Calculated properties

Rh [Fm-3m], solute Ni on the (111) surface, unreconstructed, with the B step (close-packed, with a triangular microfacet), on the vicinal (332) surface with terraces 12.3 Å wide, one Ni per 8.0 Å of step, with Ni as an adatom on the terrace, in an hcp hollow; DFT (PBEsol) (remark: converged only to about 0.04 eV); work function change relative to the clean surface -0.21 eV
Cu [Fm-3m], adsorbed atomic O on the (100) surface, unreconstructed, with the step along [011], on the vicinal (9 -1 1) surface with terraces 11.4 Å wide, one O per 7.6 Å of step, with O in the terrace's middle, bonded to 4 Cu of the terrace; DFT (PBEsol) (remark: converged only to about 0.04 eV); work function change relative to the clean surface -0.05 eV
Ru [P6₃/mmc], adsorbed atomic H on the (0001) surface, unreconstructed, with the B step (close-packed, with a triangular microfacet), on the vicinal (01-19) surface with terraces 10.5 Å wide on average, between A and B steps in turn, one H per 8.1 Å of step, with H in the terrace's middle, in an hcp hollow, bonded to 3 Ru of the terrace; DFT (PBEsol) (remark: converged only to about 0.04 eV); work function change relative to the clean surface -0.04 eV
Mo [Im3̄m], solute Mn on the (110) surface, unreconstructed, with the step along [1-11], on the vicinal (5 4 -1) surface with terraces 11.5 Å wide, one Mn per 8.1 Å of step, with Mn in place of a step-edge Mo atom; DFT (PBEsol) (remark: converged only to about 0.04 eV); work function change relative to the clean surface -0.01 eV
Pt [Fm-3m], adsorbed atomic H on the (111) surface, unreconstructed, with the B step (close-packed, with a triangular microfacet), on the vicinal (332) surface with terraces 12.8 Å wide, one H per 8.3 Å of step, with H at the step, bonded to 2 Pt of the step's edge; DFT (PBEsol) (remark: converged only to about 0.04 eV); work function change relative to the clean surface 0.05 eV
W [Im3̄m], solute Cu on the (110) surface, unreconstructed, with the step along [1-11], on the vicinal (5 4 -1) surface with terraces 11.6 Å wide, one Cu per 8.2 Å of step, with Cu in place of a top-layer W atom in the terrace's middle; DFT (PBEsol) (remark: converged only to about 0.04 eV); work function change relative to the clean surface -0.01 eV
Ag [Fm3̄m], adsorbed atomic Cl on the (111) surface, unreconstructed, with the A step (close-packed, with a square microfacet), on the vicinal (557) surface with terraces 14.1 Å wide, one Cl per 8.6 Å of step, with Cl at the step, bonded to 2 Ag of the step's edge; DFT (PBEsol) (remark: converged only to about 0.04 eV); work function change relative to the clean surface 0.50 eV
Ni [Fm3̄m], solute Cd on the (100) surface, unreconstructed, with the step along [011], on the vicinal (9 -1 1) surface with terraces 11.0 Å wide, one Cd per 7.3 Å of step, with Cd in place of a top-layer Ni atom in the terrace's middle; DFT (PBEsol) (remark: converged only to about 0.04 eV); work function change relative to the clean surface -0.10 eV